First-principles data

rhombohedral Bi₃InS₆ (R3m, No. 160) / r2SCAN+D3(BJ) / mean electron mass 0.24 electron masses